rhombohedral LiTiO2 (lithium titanium oxide) (space group R-3m) by GGA-PBEsol => density of states within about 0.2 eV of the Fermi level 0.517 states/eV per atom, mean Fermi velocity 2.966 10⁵ m/s
trigonal Sn3PtS8 (tin platinum sulfide) (space group P-3m1) by SCAN (remark: doubtful: it includes the strain energy of another functional's geometry) => formation energy -0.45 eV per atom
monoclinic MgZn2O3 (magnesium zinc oxide) (space group C2), C2 order with 56% unlike pairs by GGA-PBE => formation energy -1.84 eV per atom
SnSi7C8 (space group R3m), -1% uniaxial strain along [0001] by GGA-PBE => volume 11.1 Å³ per atom
Zr2CSn MAX phase (space group P63/mmc) by r²SCAN => volume 18.1 Å³ per atom
Ti12In2TlSn (space group P-6m2), +0.75% uniaxial strain along [0001] by PW91 => density of states within about 0.4 eV of the Fermi level 1.215 states/eV per atom
RuGa2 (space group Fddd) by r²SCAN => volume 14.0 Å³ per atom
orthorhombic TaMo2Si6 (tantalum molybdenum silicide) (space group C222) by PET-OMat-S (machine-learned potential) => bulk modulus 194 GPa